Task: estimate the DFT (PBE) result for a neutral gold-on-aluminum antisite defect in Mg-Au-Al compound MgAu2Al [P63/mmc] (cell size N_atoms = 32).
Answer: electronic density of states near the Fermi level (within about 0.4 eV) 0.242 states/eV per atom

Task: estimate the DFT (PBEsol) result for the (11-20) surface plane of Ag-Ru compound AgRu [P-6m2] (film thickness 8.1 Å).
Answer: work function φ 4.48 eV

Q: What does r2SCAN meta-GGA give for the (0001) surface plane of potassium phosphide (K3P) [P63/mmc] (film thickness 10.1 Å)?
A: The valence band maximum below the vacuum level is 2.06 eV.

Task: estimate the PW91 result for the (1 1 0) surface plane of zinc blende CdS [F-43m] (film thickness 4.2 Å) (remark: doubtful: it includes the strain energy of another functional's geometry).
Answer: surface formation energy 0.29 J m-2

Task: estimate the DFT (PBE) result for the (1 0 0) surface plane of GeSi5 [I-4m2] (H-capped slab of thickness 5.9 Å).
Answer: valence band maximum below the vacuum level 4.83 eV

Q: What does DFT-LDA give for Au2PTe3I2 [Pm]?
A: The electronic density of states near the Fermi level (within about 0.4 eV) is 0.349 states/eV per atom.

Q: What does DFT (PBE) give for the (0 1 0) surface plane of Nb-W compound NbW [Cmmm] (film thickness 11.3 Å) (remark: doubtful: it includes the strain energy of another functional's geometry)?
A: The surface formation energy is 2.61 J m-2.

Task: estimate the DFT (PBE) result for the (1 1 0) surface plane of ordered NiGe0.5Si0.5 [Pmm2] (film thickness 9.0 Å).
Answer: electronic density of states near the Fermi level (within about 0.2 eV) 0.271 states/eV per atom

Q: What does r2SCAN meta-GGA give for the (1 1 0) surface plane of 3C-SiC [F-43m] (H-capped slab of thickness 10.8 Å)?
A: The electron affinity χ is 3.07 eV.

Task: estimate the DFT (PBEsol) result for the (0001) surface of 4H-Ge [P63/mmc] (6.7 Å film, hydrogen-capped).
Answer: theoretical band gap 0.71 eV

Q: What does optB88-vdW give for the (1 0 0) surface plane of Lu-Pd-In compound Lu2Pd2In [P4/mbm] (film thickness 11.4 Å)?
A: The electronic density of states near the Fermi level (within about 0.2 eV) is 0.568 states/eV per atom.

Task: estimate the DFT-LDA result for the (001) surface of MnP-type CrP [Pnma] (5.9 Å film) (remark: doubtful).
Answer: electronic density of states near the Fermi level (within about 0.2 eV) 1.258 states/eV per atom

Task: estimate the DFT-LDA result for tungsten tin selenide (WSnSe4) [P-6m2].
Answer: electronic density of states near the Fermi level (within about 0.4 eV) 0.327 states/eV per atom

Q: What does DFT (PBEsol) give for the (001) surface of LiSbS2 [C2/c] (5.5 Å film)?
A: The valence band maximum below the vacuum level is 4.74 eV.

Task: estimate the r2SCAN meta-GGA result for the (10-10) surface plane of Co-Ni-Al compound CoNi2Al3 [P-3m1] (film thickness 7.0 Å).
Answer: work function φ 4.48 eV

Task: estimate the PBE+U result for substitutional fluorine on the oxygen site (site 1 of 4) in ordered Zr0.5Ti0.5O2 [C2/m] (site fraction 1/24) (remark: doubtful).
Answer: net magnetic moment of the simulation cell (spin only) 0.009 μ_B and largest local spin magnetic moment μ_spin 0.004 μ_B

Q: What does DFT (PBE) give for substitutional zinc on the aluminum site (site 2 of 2) in Li-Al compound Li9Al4 [P-1] (site fraction 1/8)?
A: The substitution energy E_sub is 0.12 eV.

Q: What does PET-OMat-S (machine-learned potential) give for the (11-20) surface of Co2Al [P-3m1] (7.9 Å film)?
A: The surface formation energy is 2.08 J m-2.

Task: estimate the DFT (PBE) result for gold arsenide (Au5As) [R32].
Answer: electronic density of states near the Fermi level (within about 0.4 eV) 0.349 states/eV per atom

Task: estimate the RPBE+D3 result for substitutional tin on the antimony site in K3SbSe4 [R3c] (site fraction 1/4) (remark: doubtful: the moment doesn't fit the electron count, so bands are partly filled on this k-mesh).
Answer: net magnetic moment of the simulation cell (spin only) 0.796 μ_B and largest local spin magnetic moment μ_spin 0.128 μ_B

Task: estimate the PET-OMat-S (machine-learned potential) result for the (110) surface of WMoGe2Si2 [P4mm] (9.3 Å film).
Answer: surface formation energy 1.70 J m-2

Task: estimate the HSE06 hybrid DFT result for the (1 0 0) surface plane of Al3As2Sb [Imm2] (film thickness 4.1 Å).
Answer: theoretical direct gap E_g,dir 2.572 eV

Q: What does DFT (PBEsol) give for the (010) surface of SnSiO4 [Pc] (10.7 Å film)?
A: The electron affinity χ is 5.25 eV.

Q: What does DFT (PBE) give for the (1 1 0) surface plane of tantalum titanium carbide (TaTiC2) [P4/mmm] (film thickness 4.4 Å) (remark: doubtful: it includes the strain energy of another functional's geometry)?
A: The surface formation energy is 1.72 J m-2.

Task: estimate the r2SCAN meta-GGA result for substitutional aluminum on the germanium site in GeSb2Se4 [R3m] (site fraction 1/4) (remark: doubtful: it includes the strain energy of another functional's geometry).
Answer: substitution energy E_sub -0.73 eV

Task: estimate the DFT (PBE) result for the (1 1 0) surface plane of L10 NiZn [P4/mmm] (film thickness 9.6 Å).
Answer: surface formation energy 1.59 J m-2

Task: estimate the DFT (PBE) result for substitutional phosphorus on the carbon site in HfZrCN [R3m] (site fraction 1/7).
Answer: unit cell dimension a 3.305 Å, c-axis length 16.18 Å, mean dopant-site bond length (CN = 6) 2.472 Å and relative change in mean atomic volume 3.086 %

Task: estimate the SevenNet-l3i5 (machine-learned potential) result for barium iron tantalum oxide (Ba2FeTaO6) [P4/mmm].
Answer: bulk modulus K 144 GPa

Q: What does optB86b-vdW give for substitutional bismuth on the germanium site in A15 Nb3Ge (site fraction 1/8) (remark: doubtful)?
A: The electronic density of states near the Fermi level (within about 0.4 eV) is 0.976 states/eV per atom.

Q: What does DFT (PBEsol) give for yttrium scandium nitride (YSc2N3) [C2/m] (remark: doubtful: it includes the strain energy of another functional's geometry)?
A: The formation energy per atom is -1.96 eV atom⁻¹.

Q: What does DFT (PBEsol) give for a neutral nitrogen-site vacancy in HfMoCN [P3m1] (36 atoms per supercell, pure elements as reference)?
A: The formation enthalpy is 3.82 eV.

Task: estimate the DFT (PBEsol) result for In3AlAs4 [Pm] (remark: doubtful: the gap is so narrow that the bands may be crossed or inverted).
Answer: theoretical band gap 0.10 eV